Calculated properties

[mBEEF] tetragonal MnSn2 (manganese distannide) in I4/mcm, #140, +1.2% (110) biaxial strain: near-Fermi-level density of states (DOS, window half-width ≈ 0.2 eV) = 0.649 states/eV per atom, spin polarisation near the Fermi level = -36.69 %, largest atomic spin magnetic moment = 3.746 Bohr magnetons [measured: unstrained MnSn2 (tetragonal, I4/mcm): ordered moment = 2.3 μB (for Mn, neutron diffraction)]
[rMS-RPBEl] hexagonal SnTe2 (tin ditelluride) in P63mc, #186, [0001] axis strained by +3%, remaining dimensions unchanged: near-Fermi-level density of states (DOS, window half-width ≈ 0.2 eV) = 0.443 states/eV per atom
[r2SCAN] hexagonal Zr4PbC2Se in P-6m2, #187: near-Fermi-level density of states (DOS, window half-width ≈ 0.2 eV) = 0.332 states/eV per atom
[PBEsol] tetragonal intermetallic Mo2IrCo in P4/mmm, #123: near-Fermi-level density of states (DOS, window half-width ≈ 0.2 eV) = 0.588 states/eV per atom, avg. Fermi velocity vF = 5.587 10⁵ m/s, Voigt–Reuss–Hill shear modulus = 157.6 GPa, VRH-averaged elastic modulus E = 404.3 GPa, C11 = 423.1 GPa, C12 = 270.8 GPa
[r2SCAN] trigonal intermetallic Ti5Cu3Al2 in P3m1, #156: near-Fermi-level density of states (DOS, window half-width ≈ 0.2 eV) = 0.735 states/eV per atom
[r2SCAN] tetragonal magnesium scandium germanide MgSc2Ge2 in P4/mbm, #127: near-Fermi-level density of states (DOS, window half-width ≈ 0.2 eV) = 0.282 states/eV per atom
[rMS-RPBEl] NbCoCu4 in F-43m: near-Fermi-level density of states (DOS, window half-width ≈ 0.2 eV) = 0.402 states/eV per atom
[HSE06] trigonal vanadium iridium silicide VIr4Si5 in P3m1, #156: near-Fermi-level density of states (DOS, window half-width ≈ 0.2 eV) = 0.288 states/eV per atom
[HISS] tetragonal terbium manganese antimonide TbMnSb2 in P4/nmm, #129, +2.4% (001) biaxial strain: near-Fermi-level density of states (DOS, window half-width ≈ 0.2 eV) = 0.361 states/eV per atom, spin polarisation near the Fermi level = 36.40 %, largest atomic spin magnetic moment = 6.164 Bohr magnetons
[LDA] orthorhombic mercury zinc telluride Hg2ZnTe3 in Immm, #71: near-Fermi-level density of states (DOS, window half-width ≈ 0.2 eV) = 0.543 states/eV per atom
[r2SCAN] trigonal intermetallic MnFe2Co4Pt2 in P3m1, #156, +1% (0001) biaxial strain: near-Fermi-level density of states (DOS, window half-width ≈ 0.2 eV) = 0.750 states/eV per atom, spin polarisation near the Fermi level = -57.06 %, largest atomic spin magnetic moment = 3.302 Bohr magnetons
[HSE06] hexagonal intermetallic Zr6RuIn2 in P-62m, #189: near-Fermi-level density of states (DOS, window half-width ≈ 0.2 eV) = 0.911 states/eV per atom, Voigt–Reuss–Hill shear modulus = 41.37 GPa, VRH-averaged elastic modulus E = 109.6 GPa, C11 = 153.7 GPa, C12 = 94.56 GPa, C13 = 69.72 GPa
[PBEsol+D3] hexagonal barium gold copper arsenide Ba2AuCuAs2 in P-6m2, #187, under 6 GPa pressure: near-Fermi-level density of states (DOS, window half-width ≈ 0.2 eV) = 0.122 states/eV per atom
[r2SCAN] monoclinic TiCr3C2N2 in C2/m, #12: near-Fermi-level density of states (DOS, window half-width ≈ 0.2 eV) = 0.398 states/eV per atom
[HSE12s] orthorhombic La4SbTe3 in Cmmm, #65: near-Fermi-level density of states (DOS, window half-width ≈ 0.2 eV) = 0.453 states/eV per atom
[HSE06] orthorhombic intermetallic Ni2CuAl5 in Imm2, #44: near-Fermi-level density of states (DOS, window half-width ≈ 0.2 eV) = 0.306 states/eV per atom